Calculated properties

[r²SCAN] lithium trifluoroberyllate (C2/c): r2SCAN gap without the coupling = 9.25 eV
[r²SCAN] ordered CaMgGe0.5Si0.5 (P-6m2): absorption of a small sphere in water (400 to 700 nm) = 13 μm²/μm³, absorption of a small sphere in water (700 to 1350 nm) = 0.94 μm²/μm³